Simulation summary

AlNi (space group Pm3̄m, no. 221), H at a vacancy trap on the Al sublattice by PBEsol on rescaled r²SCAN geometries (remark: not checked against measurements; the lone vacancy reconstructs, with one Ni atom moved from its own site to a site of Al) => log10 of the vacancy-to-host-atom ratio at which half of the hydrogen is trapped at 100 °C -8.7, log10 of the vacancy-to-host-atom ratio at which half of the hydrogen is trapped at 400 °C -4.9, log10 of the vacancy-to-host-atom ratio at which half of the hydrogen is trapped at 800 °C -3.1
the gas-phase dissociative ionization e⁻ + RuBr(CO)2 → Ru(CO)2⁺ + Br + 2 e⁻ by B2GP-PLYP-D3(BJ)//ωB97X-D3(BJ) (remark: not checked against measurements) => 0 K thermochemical threshold energy 11.06 eV
β-Si₃N₄, Hg-for-Si substitution (Hg_Si), net spin 2 μB at charge 0 and 1 μB at charge -1 by DD-r²SCAN + one-dimensional multiphonon theory with HSE06 coupling (remark: from an extrapolated curve; near or past the s-wave limit, so it only shows fast capture; depends on where the coupling is taken; such values missed their lab check badly, and real capture can be far faster) => σp (direct multiphonon, 300 K, q = -1) 9.1e-15 cm²
the gas-phase reaction Hf(CH3O)3Cp + cyclo[OSiH2OSiH2OSiH2] → Hf(OSiH2OSiH2OSiH2OCH3)(CH3O)2Cp, second reactant: a molecular model of a siloxane ring of three Si; surface modeled: silica by ωB97X-D3(BJ) (remark: the new group bends back onto the metal, which a surface may not allow; a species has a lower, rearranged form; the bond is only partly broken in the product) => net atomic charge of Hf in the product from Hirshfeld population analysis 0.70 e, Hirshfeld partial charge on Si at the reaction center of the product 0.47 e
third intermediate in the aqueous cleavage of the Si-O bond of Si(OSiH3)(OH)2-OSiH3 (a cluster model of SiO2) by HF with HCl, 3 further explicit waters, etchant at 1 mol/L, its parts already together, associative path; at this point: adduct by ωB97M-V/SMD//B3LYP-D4 => bond order (Wiberg) of the Si–O linkage to the departing fragment 0.33, IAO partial charge of the central Si 1.93 e, IAO atomic charge on the departing O atom -0.83 e, WBI(Si–F, new bond) 0.54
bare RuAl(110), surface Al atom (bonded to 6 Ru and 4 Al, and to Ru of the adsorbate; level with the adsorbate-free surface's top heavy atom; one of 2 alike) beside reacted Ru(EtCp)2 (split into C14H17Ru (on Al and Ru) and H (on Ru)), coverage 1.00 per nm² by r²SCAN ΔSCF on r²SCAN+rVV10 geometries (remark: its lab check passed, but had no case like this; its calibration, in a metal, may not carry over; other products may be lower) => Al 2p3/2 BE (vs. EF, one-point calibration to experiment) 72.06 eV
gaseous ReMe3⁻, quartet, anion of: trimethylrhenium by ωB97M-V//ωB97X-D3(BJ) => change in electronic energy from quartet to doublet 0.40 eV
dehydrated amorphous SiO₂ with strained, exposed Si sites and 1.4 free OH/nm², C atom (bonded to 3 H and O) of intact adsorbed Hf(MeCp)2Me(OMe), coverage 0.69 per nm² by r²SCAN+rVV10 (remark: one small patch, and a learned potential made the glass; the surface is metastable, as it has a lower form) => distance from C to its nearest bonded H neighbour 1.08 Å, distance from C to its farthest bonded H neighbor 1.09 Å, carbon–oxygen bond length 1.45 Å, height h above the top non-H atom of the adsorbate-free slab 1.6 Å
the reaction Rh(EtCp)(chd)* → Rh(cyclo[C(CHCH3)CHCHCHCH])(chd)* + H* on Rh(211), chd: 1,3-cyclohexadiene by harmonic transition-state theory on optB88-vdW//rev-vdW-DF2 (remark: the same calculation in rev-vdW-DF2 missed its lab check on barriers) => log10 of the forward rate constant in s⁻¹ at 200 °C 5.8, log10 of the forward rate constant in s⁻¹ at 300 °C 7.1, log10 of the forward rate constant in s⁻¹ at 400 °C 8.0, log10 of the reverse rate coefficient in s⁻¹ per surface site at 300 °C, for unit coverages of the reacting species -5.1, log10 of the reaction probability per incident gas molecule at 300 °C 0.0
the aqueous cleavage of the Si-C bond of SiF3-CH2SiH3 (a cluster model of SiC or SiCO) by acid hydrolysis with H3O⁺, 3 further explicit waters, etchant at 1 mol/L, associative path by PBE0-D3(BJ)/SMD//B3LYP-D4 (remark: this method missed its lab check; the change with temperature is unreliable; probably too high, as the hydronium must stay beside the bond) => log10 k (Eyring, per bond, k in s⁻¹, 80 °C, 1 M etchant) -15.5, log10 k (Eyring, per bond, k in s⁻¹, 160 °C, 1 M etchant) -12.3
p(2×2) asymmetric-dimer phase of bare Si(100), band of the symmetric C-H stretch of CH2 bonded to C and N (the higher in wavenumber of 2 such; one mode per cell) at the reacting site after the step Hf(NEtMe)4 → Hf(NEtMe)3* + NEtMe*, 1.2 nm² cell by rev-vdW-DF2 (remark: not checked against measurements; the product may have lower forms) => infrared intensity per cell for polarization perpendicular to the surface 0.7 km/mol
hydroxylated α-Al₂O₃(0001) (15.3 bridging OH/nm²), band of the Al-O stretch of OH bonded to two Al (mixed with the motion of the slab's own bonds; one mode per cell) at the reacting site after the step O-H* + SiCl4 → O-SiCl3* + HCl, 1.4 nm² cell by r²SCAN+rVV10 (remark: the product may have lower forms) => ⟨d⟩ of the stretching bonds 1.806 Å, axial component of the bond's Cartesian interatomic force constant 11.5 eV/Å²
Ir (space group Fm-3m), free-standing 0.22 nm thick (111) film, 1 atomic layer by RPBE on rescaled r²SCAN geometries (remark: this method missed its lab check on elements' work functions; the relaxation wasn't fully converged) => WF 5.86 eV
the aqueous cleavage of the Ge-O bond of GeF3-OGe(OH)3 (a cluster model of GeO2) by H3PO4, 3 further explicit waters, etchant at 1 mol/L, associative path by LC-ωPBE-D3(BJ)/SMD//B3LYP-D4 (remark: this method missed its lab check; the change with temperature is unreliable) => log10 k (Eyring, per bond, k in s⁻¹, 80 °C, 1 M etchant) 5.5, log10 k (Eyring, per bond, k in s⁻¹, 160 °C, 1 M etchant) 6.8
CH₃C adsorbed on θ-CuAl₂(001) with Al termination by RPBE//rev-vdW-DF2 (remark: the same calculation in rev-vdW-DF2 missed its lab check) => formation energy referenced to gas-phase CH₄ and H₂ 1.96 eV
gas-phase dissociative ionization e⁻ + La(OMe) → La⁺ + OCH3 + 2 e⁻ by PBE0-D3(BJ)//ωB97X-D3(BJ) (remark: not checked against measurements; an atom's spin-orbit lowering may be too small) => 0 K thermochemical threshold energy 10.22 eV